First-principles data

Formula & Space group & Case & Method & Result \\
\hline
CdZnMg$_{2}$S$_{3}$Se & Amm2, orthorhombic & - & rSCAN & electron effective mass 0.22 m_e \\
Ba$_{3}$SiI$_{2}$ (010) & Fddd, orthorhombic & 6.9 Å film & DFT-PBEsol & ionization potential 2.56 eV \\
RhIr$_{8}$ (100) & I4/mmm, tetragonal & 12.2 Å film & hybrid DFT (HSE06) & work function 4.72 eV \\
Ga$_{5}$P$_{2}$AsSb$_{2}$ & Imm2, orthorhombic & - & MACE-MPA-0 (machine-learned potential) & shear modulus (Hill average) 32.20 GPa; Young's modulus (Hill average) 82.02 GPa; Poisson's ratio (Hill average) 0.274; Vickers hardness (empirical estimate) 4.862 GPa; longitudinal speed of sound in a polycrystal 4.594 km/s; transverse speed of sound in a polycrystal 2.564 km/s \\
FeAl$_{3}$ (iron trialuminide) & P4$_{2}$/mnm, tetragonal & Ru$_{\mathrm{Fe}}$ center, 1 in 8 & M05-2X & calculated widest gap near the Fermi level 2.194 eV; calculated gap between filled and empty levels 2.194 eV \\
AlGa$_{3}$N$_{2}$P$_{2}$ & R3m, rhombohedral & - & HISS & density of states within about 0.4 eV of the Fermi level 0.025 states/eV per atom \\
Ga$_{4}$RhLaSi$_{2}$ & P4/mmm, tetragonal & - & PET-OMat-S (machine-learned potential) & formation energy -0.50 eV/atom \\
layered perovskite dipotassium tetrafluorozincate (001) & - & 13.0 Å film & HISS & electron affinity 0.51 eV \\
NiSe2 & P-3m1 & sheet, 1 layer & optB86b-vdW & ionization potential 5.08 eV \\
Cr3Si-type SnMo$_{3}$ & - & Ga$_{\mathrm{Mo}}$ center, 1 in 24 & hybrid DFT (HSE06) & substitution energy 1.11 eV \\
WTa$_{5}$ & Cmmm, orthorhombic & neutral Vac$_{\mathrm{W}}$ center, 24-atom cell & r2SCAN+SOC & density of states within about 0.4 eV of the Fermi level 1.112 states/eV per atom \\
Cs2CuAuBr6 & I4/mmm & - & PET-OMAD-S+D3(BJ) (machine-learned potential) & shear modulus (Hill average) 12.71 GPa; Young's modulus (Hill average) 31.88 GPa; elastic constant C11 42.92 GPa; elastic constant C12 20.66 GPa; elastic constant C13 6.69 GPa; elastic constant C33 42.32 GPa \\
InBaTeO$_{6}$ (11$\bar{2}$0) & P312, trigonal & 8.2 Å film & HISS & density of states within about 0.2 eV of the Fermi level 0.436 states/eV per atom \\
MgCd2Zn3S6 & Cm & neutral F interstitial, 36-atom cell & DFT (r2SCAN) & largest shift of a host atom 0.386 Å \\
Pt5PbSi & P4/mmm & neutral Pb interstitial, 28-atom cell & TM & density of states within about 0.4 eV of the Fermi level 0.351 states/eV per atom \\
GaS (gallium monosulfide) & R$\bar{3}$m, rhombohedral & Bi$_{\mathrm{S}}$ center, 1 in 26 & r2SCAN+D3(BJ) & lattice constant a 3.623 Å; lattice constant c 23.21 Å; mean distance from the doped site to its 3 nearest neighbours 2.627 Å; change in volume per atom 1.829 % \\
wurtsalt ZrZnN$_{2}$ (11$\bar{2}$0) & - & 8.2 Å film & DFT (r2SCAN) & calculated band gap 2.49 eV \\
Al$_{8}$Mg$_{3}$Ca & P3m1, trigonal & Sn$_{\mathrm{Al}}$ center (site 4 of 4), 1 in 24 & r2SCAN+SOC & density of states within about 0.4 eV of the Fermi level 0.404 states/eV per atom \\
Sr2Ga3Al & P-6m2 & - & DFT-PBEsol & density of states within about 0.4 eV of the Fermi level 0.478 states/eV per atom \\
Be$_{2}$SbN$_{3}$ & Cmc2$_{1}$, orthorhombic & - & r2SCANh & calculated band gap 3.13 eV \\
Pd$_{5}$Co (100) & Cmmm, orthorhombic & 7.6 Å film & DFT (LDA) & density of states within about 0.2 eV of the Fermi level 1.662 states/eV per atom; largest spin moment on one atom 2.160 μB \\
CdAg (110) & Pm$\bar{3}$m, cubic & 14.1 Å film & DFT (r2SCAN) & surface energy 0.78 J/m2 \\
Fe8Pt7Sb & I4/mmm & middle pair & DFT (r2SCAN) & density of states within about 0.4 eV of the Fermi level 0.525 states/eV per atom; spin polarisation near the Fermi level -51.35 %; net spin moment of the cell 53.55 μB; largest spin moment on one atom 3.231 μB; interaction energy of the pair (negative for attraction) -0.085 eV \\
TaH$_{2}$ (tantalum dihydride) & - & film with its surfaces parallel to the (111) planes, about 10 Å thick, with N for the outermost H & vdW-DF3-opt2 & density of states within about 0.2 eV of the Fermi level 0.443 states/eV per atom \\